DFT results

rocksalt tin telluride in Fm3̄m by LDA (VWN) (remark: doubtful: the cells may differ in a second way, such as a distortion that only some of them made, so their differences needn't come from the stated change) → computed energy separation between the highest filled and lowest empty states 0.000 eV
UPtGe in Imm2 by DFT (PBEsol) → net magnetic moment μ 0.62 μB per atom